Relaxed structures from a DFT study of H at the coherent interface of Cu(111) with two sheets of h-BN

They can include metastable forms and reference structures, such as a clean host or a free molecule. Learned potentials proposed many of the starting structures, and made any amorphous part.

A periodic cell (B24Cu84HN24), relaxed in r2SCAN+rVV10 with the first 36 atoms held:
133
Lattice="7.5523 4.3603 0 -7.5523 4.3603 0 -1.2587 0.7267 21.7757" pbc="T T T"
B -1.233 2.163 15.722
B 1.284 2.163 15.722
N -2.492 2.89 15.715
N 0.026 2.89 15.715
N 2.543 2.89 15.715
B -5.009 4.343 15.722
B -2.492 4.343 15.722
B 0.026 4.343 15.722
B 2.543 4.343 15.722
B 5.06 4.344 15.722
N -6.268 5.07 15.715
N -3.751 5.07 15.715
N -1.233 5.07 15.715
N 1.284 5.07 15.715
N 3.802 5.07 15.715
N 6.319 5.07 15.715
B -3.751 6.523 15.722
B -1.233 6.523 15.722
B 1.284 6.523 15.722
B 3.802 6.523 15.722
N -2.491 7.25 15.715
N 0.026 7.25 15.715
N 2.543 7.25 15.715
B 0.026 8.704 15.722
Cu -2.492 2.89 18.837
Cu 0.026 2.89 18.837
Cu 2.543 2.89 18.837
Cu -6.268 5.07 18.837
Cu -3.751 5.07 18.837
Cu -1.233 5.07 18.837
Cu 1.284 5.07 18.837
Cu 3.802 5.07 18.837
Cu 6.319 5.07 18.837
Cu -2.491 7.25 18.837
Cu 0.026 7.25 18.837
Cu 2.543 7.25 18.837
Cu -2.501 2.895 1.139
Cu 0.018 2.895 1.137
Cu 2.537 2.895 1.139
Cu -6.274 5.073 1.137
Cu -3.759 5.077 1.138
Cu -1.242 5.073 1.138
Cu 1.278 5.072 1.138
Cu 3.795 5.076 1.138
Cu 6.31 5.073 1.137
Cu -2.497 7.254 1.138
Cu 0.018 7.253 1.139
Cu 2.533 7.254 1.138
Cu -1.243 2.168 3.186
Cu 1.278 2.167 3.186
Cu -5.016 4.346 3.192
Cu -2.504 4.349 3.193
Cu 0.018 4.348 3.193
Cu 2.539 4.349 3.193
Cu 5.052 4.346 3.193
Cu -3.755 6.53 3.193
Cu -1.241 6.523 3.193
Cu 1.276 6.523 3.193
Cu 3.79 6.53 3.193
Cu 0.018 8.706 3.186
Cu 0.018 1.44 5.231
Cu -1.246 3.621 5.237
Cu 1.282 3.621 5.237
Cu -5.013 5.803 5.236
Cu 5.049 5.804 5.237
Cu -1.239 7.975 5.237
Cu 1.276 7.975 5.236
Cu -3.757 3.62 5.259
Cu 3.795 3.62 5.257
Cu -2.499 5.801 5.254
Cu 0.018 5.8 5.257
Cu 2.535 5.799 5.254
Cu -2.497 2.891 7.309
Cu 0.012 2.9 7.267
Cu 2.522 2.892 7.309
Cu -6.277 5.074 7.265
Cu -3.767 5.08 7.296
Cu -1.248 5.072 7.297
Cu 1.273 5.072 7.297
Cu 3.791 5.08 7.297
Cu 6.303 5.074 7.267
Cu -2.5 7.257 7.297
Cu 0.012 7.266 7.309
Cu 2.525 7.257 7.296
Cu -1.258 2.176 9.336
Cu 1.278 2.175 9.333
Cu -5.01 4.342 9.318
Cu 5.031 4.342 9.32
Cu -2.504 4.352 9.331
Cu 0.011 4.367 9.32
Cu 2.525 4.352 9.333
Cu -3.765 6.528 9.332
Cu -1.251 6.532 9.333
Cu 1.272 6.532 9.332
Cu 3.787 6.528 9.331
Cu 0.011 8.701 9.333
H 0.011 1.443 10.187
N -1.246 2.165 12.532
N 1.272 2.165 12.533
B -2.503 2.891 12.489
B 0.013 2.891 12.517
B 2.53 2.891 12.49
N -5.022 4.345 12.488
N -2.504 4.345 12.479
N 0.013 4.344 12.489
N 2.531 4.345 12.48
N 5.049 4.345 12.489
B -6.281 5.072 12.517
B -3.763 5.072 12.473
B -1.246 5.071 12.473
B 1.272 5.071 12.473
B 3.789 5.072 12.473
B 6.307 5.072 12.517
N -3.763 6.525 12.479
N -1.246 6.525 12.48
N 1.272 6.525 12.479
N 3.789 6.525 12.479
B -2.504 7.252 12.473
B 0.013 7.253 12.489
B 2.53 7.252 12.473
N 0.013 8.705 12.533
Cu -1.235 2.164 20.868
Cu 1.283 2.164 20.866
Cu -5.012 4.345 20.868
Cu -2.494 4.343 20.866
Cu 0.025 4.343 20.866
Cu 2.543 4.344 20.868
Cu 5.06 4.344 20.866
Cu -3.752 6.524 20.866
Cu -1.234 6.523 20.868
Cu 1.283 6.524 20.866
Cu 3.801 6.525 20.867
Cu 0.023 8.704 20.866

A periodic cell (B24Cu84HN24), relaxed in r2SCAN+rVV10 with the first 36 atoms held:
133
Lattice="7.5523 4.3603 0 -7.5523 4.3603 0 -1.2587 0.7267 21.7757" pbc="T T T"
B -1.233 2.163 15.722
B 1.284 2.163 15.722
N -2.492 2.89 15.715
N 0.026 2.89 15.715
N 2.543 2.89 15.715
B -5.009 4.343 15.722
B -2.492 4.343 15.722
B 0.026 4.343 15.722
B 2.543 4.343 15.722
B 5.06 4.344 15.722
N -6.268 5.07 15.715
N -3.751 5.07 15.715
N -1.233 5.07 15.715
N 1.284 5.07 15.715
N 3.802 5.07 15.715
N 6.319 5.07 15.715
B -3.751 6.523 15.722
B -1.233 6.523 15.722
B 1.284 6.523 15.722
B 3.802 6.523 15.722
N -2.491 7.25 15.715
N 0.026 7.25 15.715
N 2.543 7.25 15.715
B 0.026 8.704 15.722
Cu -2.492 2.89 18.837
Cu 0.026 2.89 18.837
Cu 2.543 2.89 18.837
Cu -6.268 5.07 18.837
Cu -3.751 5.07 18.837
Cu -1.233 5.07 18.837
Cu 1.284 5.07 18.837
Cu 3.802 5.07 18.837
Cu 6.319 5.07 18.837
Cu -2.491 7.25 18.837
Cu 0.026 7.25 18.837
Cu 2.543 7.25 18.837
Cu -2.5 2.895 1.138
Cu 0.018 2.895 1.135
Cu 2.537 2.895 1.137
Cu -6.275 5.074 1.137
Cu -3.759 5.076 1.138
Cu -1.241 5.076 1.138
Cu 1.278 5.076 1.138
Cu 3.796 5.076 1.138
Cu 6.312 5.074 1.138
Cu -2.499 7.256 1.138
Cu 0.018 7.253 1.138
Cu 2.535 7.254 1.138
Cu -3.759 2.169 3.194
Cu -1.241 2.168 3.187
Cu 1.278 2.168 3.186
Cu -5.017 4.348 3.194
Cu 0.018 4.349 3.187
Cu 5.053 4.347 3.194
Cu -2.503 4.35 3.187
Cu 2.54 4.351 3.187
Cu -3.757 6.529 3.194
Cu -1.242 6.529 3.194
Cu 1.278 6.529 3.194
Cu 0.018 8.704 3.187
Cu -2.498 1.441 5.245
Cu 0.02 1.434 5.23
Cu -1.246 3.625 5.23
Cu 1.284 3.625 5.23
Cu 3.796 3.623 5.25
Cu -5.016 5.802 5.245
Cu 0.019 5.801 5.245
Cu 2.538 5.801 5.25
Cu -1.239 7.981 5.25
Cu 1.277 7.981 5.25
Cu -3.757 3.623 5.25
Cu -2.499 5.8 5.25
Cu 0.014 2.898 7.236
Cu -1.241 0.721 7.298
Cu -2.498 2.9 7.297
Cu 2.525 2.899 7.298
Cu -6.284 5.083 7.297
Cu -3.766 5.08 7.295
Cu -1.243 5.072 7.297
Cu 1.271 5.073 7.298
Cu 3.794 5.08 7.296
Cu -2.504 7.259 7.292
Cu 0.014 7.254 7.296
Cu 2.531 7.258 7.292
Cu -3.76 2.176 9.328
Cu -1.249 2.17 9.33
Cu 1.275 2.17 9.333
Cu -5.028 4.353 9.328
Cu -2.525 4.364 9.325
Cu 0.012 4.356 9.33
Cu 2.55 4.363 9.326
Cu 5.054 4.352 9.33
Cu -3.767 6.537 9.328
Cu -1.248 6.527 9.328
Cu 1.275 6.527 9.33
Cu 0.013 8.689 9.326
H 0.012 2.899 10.199
N -1.238 2.164 12.542
N 1.281 2.164 12.539
B -2.495 2.89 12.498
B 0.022 2.891 12.54
B 2.538 2.89 12.497
N -5.013 4.345 12.478
N -2.495 4.344 12.489
N 0.022 4.346 12.542
N 2.538 4.344 12.489
N 5.056 4.345 12.48
B -6.272 5.073 12.496
B -3.754 5.071 12.472
B -1.236 5.071 12.498
B 1.279 5.071 12.498
B 3.797 5.071 12.473
B 6.315 5.073 12.498
N -3.754 6.525 12.479
N -1.237 6.525 12.48
N 1.28 6.525 12.48
N 3.798 6.525 12.48
B -2.496 7.251 12.468
B 0.022 7.252 12.473
B 2.539 7.251 12.468
N 0.022 8.706 12.489
Cu -1.234 2.163 20.867
Cu 1.283 2.165 20.866
Cu -5.011 4.345 20.867
Cu -2.494 4.345 20.867
Cu 0.025 4.345 20.867
Cu 2.543 4.345 20.867
Cu 5.06 4.344 20.867
Cu -3.752 6.525 20.867
Cu -1.234 6.524 20.866
Cu 1.284 6.524 20.867
Cu 3.802 6.524 20.866
Cu 0.024 8.704 20.867

A periodic cell (B24Cu84HN24), relaxed in r2SCAN+rVV10 with the first 36 atoms held:
133
Lattice="7.5523 4.3603 0 -7.5523 4.3603 0 -1.2587 0.7267 21.7757" pbc="T T T"
B -1.233 2.163 15.722
B 1.284 2.163 15.722
N -2.492 2.89 15.715
N 0.026 2.89 15.715
N 2.543 2.89 15.715
B -5.009 4.343 15.722
B -2.492 4.343 15.722
B 0.026 4.343 15.722
B 2.543 4.343 15.722
B 5.06 4.344 15.722
N -6.268 5.07 15.715
N -3.751 5.07 15.715
N -1.233 5.07 15.715
N 1.284 5.07 15.715
N 3.802 5.07 15.715
N 6.319 5.07 15.715
B -3.751 6.523 15.722
B -1.233 6.523 15.722
B 1.284 6.523 15.722
B 3.802 6.523 15.722
N -2.491 7.25 15.715
N 0.026 7.25 15.715
N 2.543 7.25 15.715
B 0.026 8.704 15.722
Cu -2.492 2.89 18.837
Cu 0.026 2.89 18.837
Cu 2.543 2.89 18.837
Cu -6.268 5.07 18.837
Cu -3.751 5.07 18.837
Cu -1.233 5.07 18.837
Cu 1.284 5.07 18.837
Cu 3.802 5.07 18.837
Cu 6.319 5.07 18.837
Cu -2.491 7.25 18.837
Cu 0.026 7.25 18.837
Cu 2.543 7.25 18.837
Cu -2.501 2.895 1.145
Cu 0.018 2.894 1.143
Cu 2.535 2.895 1.145
Cu -6.275 5.076 1.138
Cu -3.758 5.075 1.145
Cu -1.241 5.075 1.145
Cu 1.277 5.075 1.145
Cu 3.794 5.076 1.145
Cu 6.31 5.076 1.138
Cu -2.499 7.256 1.143
Cu 0.018 7.254 1.138
Cu 2.534 7.256 1.142
Cu -1.245 2.167 3.199
Cu 1.279 2.167 3.198
Cu -2.5 4.349 3.202
Cu 0.017 4.344 3.199
Cu 2.534 4.348 3.202
Cu -5.017 4.352 3.199
Cu 5.052 4.352 3.199
Cu -3.755 6.531 3.199
Cu -1.239 6.527 3.198
Cu 1.273 6.527 3.199
Cu 3.789 6.532 3.2
Cu 0.017 8.709 3.185
Cu 0.02 1.472 5.242
Cu -1.266 7.966 5.242
Cu 1.305 7.966 5.242
Cu -3.757 3.625 5.262
Cu -1.244 3.62 5.261
Cu 1.281 3.62 5.261
Cu 3.794 3.625 5.261
Cu -5.003 5.809 5.257
Cu -2.496 5.799 5.261
Cu 0.019 5.786 5.257
Cu 2.534 5.799 5.262
Cu 5.041 5.809 5.257
H 0.019 8.709 6.293
Cu -2.501 2.901 7.315
Cu 0.012 2.914 7.322
Cu 2.526 2.902 7.315
Cu -6.254 5.095 7.345
Cu -3.764 5.074 7.315
Cu -1.251 5.08 7.315
Cu 1.275 5.08 7.315
Cu 3.788 5.074 7.315
Cu 6.279 5.094 7.344
Cu 0.011 7.227 7.345
Cu -2.518 7.251 7.322
Cu 2.545 7.25 7.323
Cu -1.244 2.177 9.359
Cu 1.268 2.179 9.358
Cu -5.02 4.346 9.359
Cu 5.044 4.347 9.359
Cu -2.506 4.351 9.355
Cu 0.012 4.357 9.354
Cu 2.53 4.353 9.355
Cu -3.769 6.53 9.355
Cu -1.254 6.531 9.358
Cu 1.278 6.533 9.359
Cu 3.792 6.53 9.357
Cu 0.012 8.713 9.382
N -1.241 2.169 12.47
N 1.276 2.169 12.469
B -2.5 2.895 12.463
B 0.017 2.896 12.462
B 2.535 2.896 12.462
N -5.018 4.349 12.47
N -2.5 4.349 12.47
N 0.017 4.349 12.471
N 2.535 4.349 12.47
N 5.052 4.349 12.47
B -6.276 5.076 12.46
B -3.759 5.076 12.463
B -1.241 5.075 12.462
B 1.276 5.075 12.462
B 3.793 5.076 12.463
B 6.311 5.076 12.46
N -3.759 6.529 12.471
N -1.242 6.529 12.469
N 1.276 6.529 12.47
N 3.793 6.529 12.472
B -2.5 7.256 12.462
B 0.017 7.255 12.46
B 2.535 7.256 12.463
N 0.017 8.709 12.465
Cu -1.234 2.165 20.868
Cu 1.284 2.165 20.87
Cu -5.01 4.345 20.871
Cu -2.493 4.345 20.871
Cu 0.024 4.344 20.871
Cu 2.541 4.345 20.871
Cu 5.059 4.344 20.868
Cu -3.752 6.525 20.871
Cu -1.234 6.523 20.869
Cu 1.283 6.524 20.871
Cu 3.799 6.525 20.869
Cu 0.025 8.704 20.868

A periodic cell (B24Cu84HN24), relaxed in r2SCAN+rVV10 with the first 36 atoms held:
133
Lattice="7.5523 4.3603 0 -7.5523 4.3603 0 -1.2587 0.7267 21.7757" pbc="T T T"
B -1.233 2.163 15.722
B 1.284 2.163 15.722
N -2.492 2.89 15.715
N 0.026 2.89 15.715
N 2.543 2.89 15.715
B -5.009 4.343 15.722
B -2.492 4.343 15.722
B 0.026 4.343 15.722
B 2.543 4.343 15.722
B 5.06 4.344 15.722
N -6.268 5.07 15.715
N -3.751 5.07 15.715
N -1.233 5.07 15.715
N 1.284 5.07 15.715
N 3.802 5.07 15.715
N 6.319 5.07 15.715
B -3.751 6.523 15.722
B -1.233 6.523 15.722
B 1.284 6.523 15.722
B 3.802 6.523 15.722
N -2.491 7.25 15.715
N 0.026 7.25 15.715
N 2.543 7.25 15.715
B 0.026 8.704 15.722
Cu -2.492 2.89 18.837
Cu 0.026 2.89 18.837
Cu 2.543 2.89 18.837
Cu -6.268 5.07 18.837
Cu -3.751 5.07 18.837
Cu -1.233 5.07 18.837
Cu 1.284 5.07 18.837
Cu 3.802 5.07 18.837
Cu 6.319 5.07 18.837
Cu -2.491 7.25 18.837
Cu 0.026 7.25 18.837
Cu 2.543 7.25 18.837
Cu -2.5 2.894 1.143
Cu 0.019 2.893 1.141
Cu 2.538 2.893 1.143
Cu -6.274 5.073 1.141
Cu -3.757 5.073 1.144
Cu -1.24 5.072 1.144
Cu 1.278 5.073 1.144
Cu 3.796 5.074 1.144
Cu 6.312 5.073 1.141
Cu -2.498 7.253 1.144
Cu 0.019 7.252 1.143
Cu 2.536 7.253 1.144
Cu -1.241 2.167 3.194
Cu 1.278 2.167 3.193
Cu -5.018 4.347 3.198
Cu -2.5 4.346 3.201
Cu 0.019 4.344 3.198
Cu 2.537 4.346 3.201
Cu 5.055 4.347 3.198
Cu -3.757 6.527 3.201
Cu -1.24 6.525 3.201
Cu 1.277 6.525 3.201
Cu 3.794 6.527 3.201
Cu 0.018 8.706 3.193
Cu 0.021 1.437 5.244
Cu -2.497 1.441 5.253
Cu -3.76 3.621 5.256
Cu -1.241 3.616 5.253
Cu 1.283 3.616 5.253
Cu 3.803 3.621 5.257
Cu -5.013 5.802 5.252
Cu -2.496 5.798 5.26
Cu 0.021 5.791 5.257
Cu 2.538 5.798 5.26
Cu -1.235 7.976 5.253
Cu 1.277 7.976 5.252
Cu -2.517 2.903 7.3
Cu 0.016 2.915 7.292
Cu 2.547 2.902 7.299
Cu -6.259 5.063 7.29
Cu -3.762 5.08 7.312
Cu -1.247 5.069 7.313
Cu 1.278 5.069 7.312
Cu 3.794 5.08 7.313
Cu 6.291 5.063 7.292
Cu 0.016 7.238 7.299
Cu -2.496 7.253 7.312
Cu 2.527 7.253 7.312
H 0.009 1.444 8.547
Cu -2.505 4.353 9.349
Cu 2.531 4.352 9.348
Cu -3.759 6.526 9.348
Cu -1.249 6.526 9.348
Cu 1.276 6.526 9.348
Cu 3.785 6.526 9.349
Cu -1.301 2.2 9.378
Cu 1.326 2.199 9.377
Cu -5.007 4.34 9.353
Cu 5.034 4.34 9.354
Cu 0.013 4.365 9.354
Cu 0.014 8.647 9.377
N -1.241 2.166 12.47
N 1.276 2.165 12.471
B -2.5 2.893 12.466
B 0.018 2.893 12.466
B 2.536 2.893 12.466
N -5.017 4.346 12.475
N -2.5 4.346 12.476
N 0.018 4.346 12.475
N 2.535 4.346 12.476
N 5.053 4.346 12.475
B -6.275 5.072 12.466
B -3.758 5.073 12.469
B -1.241 5.073 12.469
B 1.277 5.072 12.469
B 3.794 5.073 12.469
B 6.311 5.072 12.466
N -3.758 6.526 12.476
N -1.241 6.526 12.476
N 1.277 6.526 12.476
N 3.794 6.526 12.476
B -2.499 7.252 12.469
B 0.018 7.252 12.466
B 2.535 7.253 12.469
N 0.018 8.706 12.471
Cu -1.234 2.163 20.869
Cu 1.284 2.163 20.87
Cu -5.011 4.344 20.87
Cu -2.493 4.343 20.869
Cu 0.026 4.343 20.87
Cu 2.544 4.344 20.87
Cu 5.06 4.343 20.87
Cu -3.751 6.523 20.87
Cu -1.234 6.522 20.87
Cu 1.284 6.523 20.87
Cu 3.801 6.524 20.869
Cu 0.025 8.703 20.87

A periodic cell (B24Cu84HN24), relaxed in r2SCAN+rVV10 with the first 36 atoms held:
133
Lattice="7.5523 4.3603 0 -7.5523 4.3603 0 -1.2587 0.7267 21.7757" pbc="T T T"
B -1.233 2.163 15.722
B 1.284 2.163 15.722
N -2.492 2.89 15.715
N 0.026 2.89 15.715
N 2.543 2.89 15.715
B -5.009 4.343 15.722
B -2.492 4.343 15.722
B 0.026 4.343 15.722
B 2.543 4.343 15.722
B 5.06 4.344 15.722
N -6.268 5.07 15.715
N -3.751 5.07 15.715
N -1.233 5.07 15.715
N 1.284 5.07 15.715
N 3.802 5.07 15.715
N 6.319 5.07 15.715
B -3.751 6.523 15.722
B -1.233 6.523 15.722
B 1.284 6.523 15.722
B 3.802 6.523 15.722
N -2.491 7.25 15.715
N 0.026 7.25 15.715
N 2.543 7.25 15.715
B 0.026 8.704 15.722
Cu -2.492 2.89 18.837
Cu 0.026 2.89 18.837
Cu 2.543 2.89 18.837
Cu -6.268 5.07 18.837
Cu -3.751 5.07 18.837
Cu -1.233 5.07 18.837
Cu 1.284 5.07 18.837
Cu 3.802 5.07 18.837
Cu 6.319 5.07 18.837
Cu -2.491 7.25 18.837
Cu 0.026 7.25 18.837
Cu 2.543 7.25 18.837
Cu -2.5 2.895 1.14
Cu 0.019 2.894 1.134
Cu 2.54 2.895 1.14
Cu -6.274 5.074 1.133
Cu -3.759 5.076 1.144
Cu -1.24 5.071 1.144
Cu 1.279 5.071 1.144
Cu 3.798 5.077 1.144
Cu 6.313 5.074 1.134
Cu -2.494 7.255 1.144
Cu 0.02 7.251 1.14
Cu 2.534 7.255 1.144
Cu -3.762 2.171 3.198
Cu -1.247 2.172 3.184
Cu 1.285 2.172 3.183
Cu -5.019 4.35 3.2
Cu -2.504 4.349 3.198
Cu 0.019 4.343 3.2
Cu 2.542 4.349 3.198
Cu 5.058 4.35 3.2
Cu -3.752 6.532 3.199
Cu -1.238 6.522 3.198
Cu 1.277 6.521 3.199
Cu 0.019 8.699 3.183
Cu 0.022 1.439 5.169
Cu -3.756 3.621 5.261
Cu -1.246 3.63 5.253
Cu 1.288 3.63 5.253
Cu 3.799 3.62 5.261
Cu -5.001 5.802 5.252
Cu -2.496 5.8 5.257
Cu 0.022 5.798 5.261
Cu 2.539 5.8 5.257
Cu 5.043 5.802 5.253
Cu -1.242 7.968 5.253
Cu 1.285 7.968 5.252
H 0.012 1.445 6.799
Cu -2.509 2.901 7.319
Cu 2.541 2.9 7.318
Cu -3.748 5.076 7.315
Cu -1.248 5.087 7.315
Cu 1.28 5.088 7.316
Cu 3.78 5.076 7.315
Cu -2.509 7.247 7.316
Cu 0.016 7.248 7.318
Cu 2.54 7.247 7.315
Cu 0.016 2.98 7.353
Cu -6.207 5.035 7.35
Cu 6.237 5.034 7.353
Cu -1.248 2.172 9.38
Cu 1.276 2.172 9.379
Cu -5.004 4.341 9.372
Cu -2.496 4.349 9.353
Cu 2.525 4.349 9.353
Cu 5.033 4.34 9.372
Cu 0.015 4.37 9.372
Cu -3.767 6.524 9.353
Cu -1.246 6.537 9.353
Cu 1.277 6.538 9.353
Cu 3.796 6.525 9.353
Cu 0.015 8.708 9.379
N -1.238 2.167 12.463
N 1.28 2.167 12.463
B -2.497 2.894 12.46
B 0.021 2.893 12.456
B 2.539 2.893 12.46
N -5.014 4.347 12.468
N -2.497 4.347 12.471
N 0.021 4.347 12.466
N 2.538 4.347 12.47
N 5.056 4.347 12.466
B -6.273 5.073 12.456
B -3.755 5.073 12.462
B -1.238 5.074 12.461
B 1.28 5.074 12.461
B 3.797 5.074 12.461
B 6.314 5.073 12.456
N -3.755 6.527 12.47
N -1.238 6.527 12.47
N 1.28 6.527 12.47
N 3.797 6.527 12.471
B -2.497 7.253 12.461
B 0.021 7.253 12.46
B 2.538 7.253 12.462
N 0.021 8.707 12.463
Cu -1.234 2.164 20.865
Cu 1.285 2.165 20.867
Cu -5.012 4.345 20.871
Cu -2.494 4.345 20.867
Cu 0.027 4.344 20.867
Cu 2.545 4.345 20.871
Cu 5.061 4.343 20.867
Cu -3.751 6.525 20.871
Cu -1.233 6.522 20.871
Cu 1.284 6.524 20.871
Cu 3.8 6.525 20.867
Cu 0.025 8.703 20.867

A periodic cell (B24Cu83HN24), relaxed in r2SCAN+rVV10 with the first 36 atoms held:
132
Lattice="7.5523 4.3603 0 -7.5523 4.3603 0 -1.2587 0.7267 21.7757" pbc="T T T"
B -1.233 2.163 15.722
B 1.284 2.163 15.722
N -2.492 2.89 15.715
N 0.026 2.89 15.715
N 2.543 2.89 15.715
B -5.009 4.343 15.722
B -2.492 4.343 15.722
B 0.026 4.343 15.722
B 2.543 4.343 15.722
B 5.06 4.344 15.722
N -6.268 5.07 15.715
N -3.751 5.07 15.715
N -1.233 5.07 15.715
N 1.284 5.07 15.715
N 3.802 5.07 15.715
N 6.319 5.07 15.715
B -3.751 6.523 15.722
B -1.233 6.523 15.722
B 1.284 6.523 15.722
B 3.802 6.523 15.722
N -2.491 7.25 15.715
N 0.026 7.25 15.715
N 2.543 7.25 15.715
B 0.026 8.704 15.722
Cu -2.492 2.89 18.837
Cu 0.026 2.89 18.837
Cu 2.543 2.89 18.837
Cu -6.268 5.07 18.837
Cu -3.751 5.07 18.837
Cu -1.233 5.07 18.837
Cu 1.284 5.07 18.837
Cu 3.802 5.07 18.837
Cu 6.319 5.07 18.837
Cu -2.491 7.25 18.837
Cu 0.026 7.25 18.837
Cu 2.543 7.25 18.837
Cu -2.499 2.894 1.141
Cu 0.019 2.896 1.143
Cu 2.534 2.894 1.145
Cu -6.277 5.075 1.148
Cu -3.759 5.076 1.146
Cu -1.241 5.075 1.145
Cu 1.278 5.076 1.142
Cu 3.793 5.074 1.145
Cu 6.31 5.073 1.143
Cu -2.5 7.252 1.142
Cu 0.018 7.256 1.145
Cu 2.534 7.255 1.146
Cu -1.239 2.166 3.194
Cu 1.275 2.17 3.205
Cu -5.02 4.349 3.202
Cu -2.5 4.347 3.197
Cu 2.533 4.347 3.199
Cu 5.052 4.343 3.196
Cu 0.021 4.351 3.196
Cu -3.76 6.529 3.204
Cu -1.242 6.53 3.199
Cu 1.275 6.529 3.204
Cu 3.795 6.529 3.197
Cu 0.015 8.709 3.205
Cu -1.235 3.623 5.241
Cu -2.503 5.799 5.25
Cu 2.536 5.805 5.25
Cu 5.055 5.795 5.241
Cu 0.018 1.44 5.263
Cu -6.28 3.627 5.26
Cu -3.762 3.623 5.252
Cu 1.276 3.629 5.264
Cu 3.788 3.624 5.263
Cu -5.024 5.802 5.26
Cu 0.012 5.805 5.263
Cu -1.248 7.978 5.264
Cu -5.029 2.919 7.309
Cu -2.503 2.897 7.262
Cu 0.011 2.899 7.303
Cu 2.525 2.887 7.31
Cu -6.263 5.067 7.349
Cu -3.785 5.073 7.309
Cu -1.26 5.07 7.313
Cu 1.278 5.089 7.301
Cu 3.789 5.093 7.313
Cu 6.303 5.078 7.303
Cu -2.512 7.246 7.301
Cu 0.02 7.268 7.31
Cu -3.762 2.182 9.324
Cu -1.231 2.162 9.321
Cu 1.265 2.19 9.324
Cu -2.514 4.344 9.324
Cu 5.043 4.349 9.339
Cu 0.012 4.356 9.339
Cu 2.533 4.361 9.335
Cu -3.765 6.542 9.316
Cu -1.253 6.523 9.335
Cu 1.261 6.527 9.316
Cu -0.007 8.707 9.324
H -3.727 3.603 10.102
N 1.3 2.153 12.437
B 0.041 2.881 12.444
B 2.559 2.881 12.44
B -6.249 5.059 12.448
B 1.3 5.061 12.447
B 6.335 5.061 12.444
B -2.476 7.241 12.447
B 0.041 7.24 12.44
N 0.042 8.694 12.437
N -1.218 2.154 12.465
B -4.991 2.882 12.482
B -2.478 2.882 12.497
N -4.994 4.334 12.491
N -2.475 4.334 12.517
N 0.041 4.334 12.457
N 2.559 4.334 12.458
N 5.076 4.334 12.457
B -3.735 5.058 12.482
B -1.219 5.06 12.471
B 3.818 5.063 12.471
N -3.735 6.513 12.453
N -1.217 6.514 12.458
N 1.301 6.515 12.453
N 3.818 6.513 12.517
Cu -1.235 2.164 20.871
Cu 1.282 2.163 20.871
Cu -5.011 4.344 20.871
Cu -2.493 4.345 20.869
Cu 0.025 4.345 20.869
Cu 2.541 4.343 20.87
Cu 5.059 4.343 20.869
Cu -3.752 6.523 20.869
Cu -1.234 6.525 20.87
Cu 1.284 6.525 20.869
Cu 3.8 6.524 20.869
Cu 0.025 8.706 20.871
